First-principles data

r2SCAN gives orthorhombic V2NiPd6 (Fmmm) a net spin moment of 0.3 μB per atom.

r2SCAN predicts that triclinic K2ZnSb(SH)S3 (P-1) has a stiffness coefficient c11 of 58.4 GPa, a stiffness coefficient c12 of 11.2 GPa, a stiffness coefficient c13 of 9.8 GPa, a stiffness coefficient c22 of 36.7 GPa, a stiffness coefficient c23 of 11.3 GPa and a stiffness coefficient c33 of 42.3 GPa.

r2SCAN predicts that monoclinic ScInF4 (C2/c) has a closest Sc–F contact distance of 2.00 Å and a closest In–F contact distance of 2.42 Å.

r2SCAN predicts that hexagonal ZrTiCS (P-6m2) has a stiffness coefficient c11 of 320 GPa, a stiffness coefficient c12 of 96.0 GPa, a stiffness coefficient c13 of 105 GPa, a stiffness coefficient c33 of 349 GPa and a stiffness coefficient c44 of 148 GPa.

r2SCAN predicts that monoclinic YPtZn11 (C2/m) has an Y-4d N(EF) per eV per Y atom of 1.06, a Pt-5d N(EF) per eV per Pt atom of 0.30 and a Zn-3d N(EF) per eV per Zn atom of 0.009.

r2SCAN+rVV10 gives monoclinic ZnBrF (P2_1/c) a mdh* of 6.8 m_0, an effective valence band density of states (300 K) of 4.4e+20 per cm³ and an energy separation ΔE to the next valence band of 0.00 eV.

r2SCAN gives orthorhombic BaSr2Ca10 (Fmmm) a magnitude of e²qQ/h at the Sr site of 20.3 MHz and a highest nuclear quadrupole resonance frequency of strontium of 3.27 MHz.

r2SCAN predicts that orthorhombic Y6Cu5 (Immm) has an interband ε2 at 3 eV of 6.4 and an interband ε2 at 5 eV of 7.5.

r2SCAN predicts that hexagonal CoZn3 (P6_3/mmc) has a D(EF) of 0.40 per eV per atom.

r2SCAN+rVV10 predicts that C6H2CdN2O4 (P21/c) has an electron density-of-states effective mass of 9.7 m_0, an effective DOS Nc (T = 300 K) of 7.6e+20 per cm³, a gap to the next-higher conduction band of 0.00 eV, an effective mass of holes of 2.9 m_0, a mdh* of 2.7 m_0 and an effective valence band density of states (300 K) of 1.1e+20 per cm³.

r2SCAN predicts that tetragonal Y2PdPt4Si3 (P-4m2) has a number of electrons in occupied 4d states per Y atom of 2.0, a centre of gravity of the occupied Y 4d states with respect to the Fermi energy of -3.03 eV, a number of electrons in occupied 4d states per Pd atom of 9.3, a centre of gravity of the occupied Pd 4d states with respect to the Fermi energy of -3.15 eV, a number of electrons in occupied 5d states per Pt atom of 9.0 and a centre of gravity of the occupied Pt 5d states with respect to the Fermi energy of -4.28 eV.

r2SCAN predicts that hexagonal LaAuSi (P-6m2) has a Drude plasma frequency of 3.02 eV, an rms band velocity at the Fermi level of 3.26 ×10⁵ m/s, a product of resistivity and mean free path of 22.9 ×10⁻¹⁶ Ω m², a minimum plasma frequency of 2.34 eV, a maximum plasma frequency of 3.31 eV and an electrical resistivity times electron mean free path (ρ·λ) for transport along the best axis of 21.8 ×10⁻¹⁶ Ω m².